First-principles data

ScAsTe (space group P4/nmm, No. 129) | DFT-r2SCAN | theoretical energy gap: 0.0 eV
CaTmIn6 (space group P4/mmm, No. 123) | DFT-r2SCAN (remark: 4f levels left out) | theoretical energy gap: 0.0 eV
HfSi (space group Fm-3m) | DFT-r2SCAN | theoretical energy gap: 0.0 eV
ZrNi2Si2 (space group P4/nmm), no spin | DFT-r2SCAN | theoretical energy gap: 0.0 eV
BiSbSe3 (space group Pnma, No. 62) | G0W0 with spin-orbit coupling | theoretical energy gap: 0.9 eV
Mg2ZnBN3 (space group P63/mmc, No. 194) | DFT-r2SCAN | theoretical energy gap: 1.2 eV
NaYW2O8 (space group C2/m, No. 12) | DFT-r2SCAN | theoretical energy gap: 4.1 eV
MgCd3Te4 (space group Amm2, No. 38) | DFT-HSE06 | theoretical energy gap: 1.9 eV
4H-CdBr2 | HSE06+D3 | theoretical energy gap: 4.1 eV [experiment: CdBr2 (R-3m): band gap 4.5 eV]
Sr24ZrSn3O32 (space group Pm-3m, No. 221) | r2SCANh | theoretical energy gap: 4.0 eV
Sr24CeHf5O36 (space group P-3) | r2SCAN0 | theoretical energy gap: 5.7 eV
Sc4Al2N (space group Cmmm, No. 65) | r2SCAN+rVV10 | theoretical energy gap: 0.0 eV